Calculated properties

In<sub>4</sub>GaNAs<sub>4</sub> in I-4, tetragonal by PET-OMat-S (machine-learned potential) -> volume per atom 25.1 A^3/atom
MgScZr, slab model of the (100) surface, thickness of about 8 Å, with substitution of the outermost Mg by Li by DFT-LDA -> N(E) within ~0.2 eV of E<sub>F</sub> 1.058 states/eV per atom